DFT results

yttrium-doped AlN, rocksalt phase, doping level 4.17% of cation sites (fully relaxed, single Al46Y2N48 SQS) was studied in HSE06 on r²SCAN+rVV10 geometries (remark: the same calculation in r2SCAN+rVV10 missed its lab check), where its energy difference from the wurtzite phase, E − E_wurtzite equals 320.7 meV per formula unit.
Within r²SCAN+rVV10, layered hexagonal GaN doped with 8.33 cat% La, held flat (fully relaxed, single Ga44La4N48 SQS) (remark: not checked against measurements) is found to have an energy difference from the wurtzite phase, E − E_wurtzite of 435.2 meV per formula unit.